DFT results

r²SCAN run on Pd4SnAs (space group P2_1/m) finished: net moment = 0.00 μB per atom